According to r2SCAN+rVV10, orthorhombic H2ILiSe in Pmma has a H quadrupolar coupling magnitude of 0.109 MHz, a highest zero-field quadrupole resonance frequency of the H nuclei of 0.086 MHz, a selenium electric field gradient (V_zz) of -46.3 ×10²¹ V/m², a Se-site field-gradient asymmetry parameter of 0.53, an iodine electric field gradient (V_zz) of -4.97 ×10²¹ V/m² and an I-site field-gradient asymmetry parameter of 0.49. At the r2SCAN+rVV10 level, GeNbS3 in Pnma shows a Ge 4s projected DOS at the Fermi level (states/eV per Ge atom) of 0.054, a Ge 4p projected DOS at the Fermi level (states/eV per Ge atom) of 0.19, a Nb 4d projected DOS at the Fermi level (states/eV per Nb atom) of 1.14 and a S 3p projected DOS at the Fermi level (states/eV per S atom) of 0.18. At the r2SCAN level, tetragonal MnSb2Ti4 in I4/mcm shows a 11 component of the elastic stiffness tensor in Voigt notation of 155 GPa, a 12 component of the elastic stiffness tensor in Voigt notation of 43.5 GPa, a 13 component of the elastic stiffness tensor in Voigt notation of 42.5 GPa, a 33 component of the elastic stiffness tensor in Voigt notation of 190 GPa, a 44 component of the elastic stiffness tensor in Voigt notation of 52.6 GPa and a 66 component of the elastic stiffness tensor in Voigt notation of 66.0 GPa. According to r2SCAN, orthorhombic H8PaSr2 in Immm has a net magnetization of 0.1 μB per atom. According to r2SCAN, orthorhombic CuGaPd4 in Cmmm has a reflectivity (450 nm) of 52 %, a reflectivity (550 nm) of 58 %, a reflectivity (633 nm) of 64 % and a reflectivity (650 nm) of 65 %. At the r2SCAN+U level, monoclinic FeO7P2Zn in P21/c shows a mean Bader effective charge Q_B of Zn of 1.46 e, a mean Bader effective charge Q_B of Fe of 1.57 e, a mean Bader effective charge Q_B of P of 3.89 e and a mean Bader effective charge Q_B of O of -1.54 e. According to r2SCAN, tetragonal Au5Ba2Si2 in P4/mmm has an electronic DOS at the Fermi energy of 0.31 per eV per atom. At the r2SCAN+rVV10 level, CrSe3 in P21/m shows a net magnetization of 0.0 μB per atom.